First-principles data

[RPBE//rev-vdW-DF2] Ru(10-11) with adsorbed cyclo-CCHCHCHCH (remark: the same calculation in rev-vdW-DF2 missed its lab check): formation energy (against CH4(g) and H2(g)) = 5.91 eV
[ωB97M-V//r²SCAN+rVV10] (01-12) surface of α-AlF3 at its hexacoordinate site, ligand transfer F* + GeCl4 → Cl* + GeFCl3, which hands Cl to a top Al atom (originally bonded to 6 F), lateral cell area of 1.92 nm² (remark: r2SCAN+rVV10 missed its lab check on barriers; a lower path may exist; the barrier may be largely the molecule's release from another site; the saddle may be that of another motion): activation barrier (from the adsorbed state) = 0.94 eV, transition-state energy (relative to the separated reactants) = 0.23 eV, reverse barrier (from the adsorbed products) = 1.19 eV, overall barrier (largest rise from any state to a later one, desorption included) = 1.37 eV
[PBEsol on r²SCAN geometries] hexagonal zinc(II) oxide (ZnO) (P6_3mc, hexagonal), Sc_Zn at the (0001) I1 stacking fault, charge state +1 (remark: not checked against measurements): segregation energy (on the site nearest the fault plane, negative if bound, from the side of the polar fault on which the guest's energy is lower) = 0.022 eV, segregation energy (on the lowest site near the fault, negative if bound, from the side of the polar fault on which the guest's energy is lower) = 0.006 eV
[r²SCAN with semicore states] underdense amorphous InGaZnO4 of density 5.53 g/cm³, Zn atom (bonded to 4 O at 1.90 to 2.05 Å), pristine structure from quench run 4 (remark: such values missed their lab check; a learned potential made the glass): quadrupole coupling C_Q of ⁶⁷Zn = 23.8 MHz
[harmonic transition-state theory on r²SCAN+rVV10//rev-vdW-DF2] loss of one H from SiH2OC(CH3)(CHC(CH3)(O))* to form SiHOC(CH3)(CHC(CH3)(O))* and H* on mixed Ni/Si-terminated NiSi(111) (remark: the same calculation in rev-vdW-DF2 missed its lab check on barriers; the barrier may be too low, as DFT didn't follow the whole path): log10 of the forward rate constant in s⁻¹ (200 °C) = 7.7, log10 of the forward rate constant in s⁻¹ (300 °C) = 8.6, log10 of the forward rate constant in s⁻¹ (400 °C) = 9.2, log10 of the backward rate constant in s⁻¹ (300 °C, per site at unit coverages) = 4.9
[DD-r²SCAN] zinc-blende SiGe (F-43m), Co on Si's site, an ordered alloy, net spin 1 μB at charge 0 and 2 μB at charge -1 (remark: may be a broken-symmetry spin state; such values missed their lab check): emission width at 0 K (electron capture at charge 0) = 0.08 eV
[HSE06 (relaxed in HSE06)] interstitial oxygen in amorphous indium gallium zinc oxide (In:Ga:Zn = 1:2:1), site forming a peroxide in charge state 0, one O bonded to Ga (1.89 Å) and Zn (2.09 Å), the other to Zn (2.03 Å) and In (2.16 Å) (remark: a learned potential made the glass; not checked against measurements, and a related check on crystals missed; the RPA puts such levels lower in energy; one site in one model): transition level below conduction band (0/-2) = 1.15 eV
[r²SCAN+rVV10//rev-vdW-DF2] the reaction N2H4* → 2 NH2* on Rh(111) precovered with 6.0 Cl per nm², 1.01 nm² cell (remark: the same calculation in rev-vdW-DF2 missed its lab check on clean surfaces' barriers; the barrier may be too low, as DFT didn't follow the whole path; the slab's lower magnetic state isn't used): activation barrier from the adsorbed reactant = 0.95 eV, reverse activation barrier from the separately adsorbed products = 1.59 eV, energy of the transition state less that on the clean surface, both relative to the gas = 0.21 eV
[r²SCAN+rVV10] freestanding (110)-oriented HfO2 thin film 8 cation layers thick, cut from the ferroelectric orthorhombic Pca2_1 phase, polar axis along c, 3 HCl adsorbed on each surface per 36 Å² cell (remark: not checked against measurements): polar displacement in the film's middle as a share of the bulk's (along the bulk's direction) = 92 %, polar displacement of the cations relative to the anions in the film's middle (in-plane magnitude) = 0.265 Å, polar displacement of the cations relative to the anions in the film's middle (out-of-plane magnitude) = 0.001 Å
[r²SCAN+rVV10] lanthanum-doped ZrO2, monoclinic P21/c polymorph, 6.25% cation-site substitution, 1.56% of O sites vacant as compensation, coherent with the (111) plane of the polar phase at +1% biaxial strain, in its own most stable orientation, one SQS supercell (Zr30La2O63) (remark: not checked against measurements): mean static permittivity (at fixed strain) = 22.1, static permittivity normal to the film (at fixed strain, with its long axis at about 55° to the film's normal, its twofold axis at about 55° to the film's normal and the normal within its obtuse angle) = 23.3, mean optical permittivity = 5.02, lowest principal static permittivity (at fixed strain) = 19.9, middle principal static permittivity (at fixed strain) = 22.4, highest principal static permittivity (at fixed strain) = 24.1
[r²SCAN with semicore states] In-Ga-Zn oxide (amorphous, 3:1:1 metal atomic ratio), O atom (bonded to 3 In and 1 Ga at 1.88 to 2.42 Å), pristine structure from quench run 1 (remark: such values missed their lab check; a learned potential made the glass): quadrupole coupling C_Q of ¹⁷O = 3.15 MHz
[r²SCAN ΔSCF] In-Ga-Zn oxide (amorphous, 1:3:6 metal atomic ratio), Zn atom (neighbours O at 1.86, 1.87 and 1.92 Å; nearest metal Zn at 2.96 Å; 2.77 Å from the defect) at interstitial H (charge +1; as a hydroxyl; nearest metals Zn at 2.4 Å, Ga at 2.5 Å, Zn at 2.6 Å, Zn at 2.8 Å and Zn at 2.9 Å) (remark: not checked against measurements; a learned potential made the glass; without the cell's charged background, about 0.2 eV higher per unit of positive charge): core-level Zn 2p binding-energy shift (relative to its element's mean in the defect-free film) = 0.49 eV
[r²SCAN+rVV10] HfO2 with the monoclinic P21/c structure and dual cation substitution by Al (6.25%) and V (6.25%), no applied stress, one SQS realization with cell contents Hf28Al2V2O64: mean Bader charge of Al = 2.59 e, mean Bader charge of Hf = 2.72 e, mean Bader charge of V = 2.37 e, mean Bader charge of O = -1.35 e
[scalar-relativistic MP2] isolated neutral He–Br atom pair, lowest electronic state found, head-on collision, vs. center-of-mass energy (remark: not checked against measurements): distance of closest approach (at 1000 eV) = 0.237 Å, distance of closest approach (at 3000 eV) = 0.1356 Å
[ωB97M-V//PBE0-D3(BJ)] gas-phase reaction GeH3(OiPr) → GeH4 + Me2CO (remark: not checked against measurements): activation enthalpy at 298 K (one step) = 255.3 kJ/mol, Gibbs energy of activation at 298 K and 1 bar (one step) = 259 kJ/mol, Gibbs energy of activation at 500 K and 1 bar (one step) = 261 kJ/mol, Gibbs energy of activation at 700 K and 1 bar (one step) = 263 kJ/mol
[r²SCAN+rVV10//rev-vdW-DF2] Ni(iPr-amd)2 adsorbed on Al/Ni-terminated NiAl(110) precovered with 2.4 CH3 per nm², 1.64 nm² cell, iPr-amd: N,N'-diisopropylacetamidinate (remark: the same calculation in rev-vdW-DF2 missed its lab check on clean surfaces): adsorption energy (negative if bound) = -1.47 eV